Computed values

r2SCAN meta-GGA predicts that AgPdAsO6 in P-31c has an avg. Bader charge (Ag) of 1.29 e, an avg. Bader charge (Pd) of 1.59 e, an avg. Bader charge (As) of 2.83 e and an avg. Bader charge (O) of -0.95 e.
r²SCAN+rVV10 gives CsYCoSe3 in Cmcm an EFG tensor eigenvalue Vzz for Co of -1.45 ×10²¹ V/m², an electric field gradient asymmetry η at the cobalt nucleus of 0.91, a Co NQCC (absolute value) of 14.7 MHz and a highest Co NQR frequency of 2.87 MHz.